Computed values

Task: estimate the PBEsol result for LiLaS2 (space group #164).
Answer: formation energy per atom -1.75 eV atom⁻¹

Task: estimate the GAM result for PdCuGa2 (space group Fm-3m).
Answer: formation energy per atom -0.52 eV atom⁻¹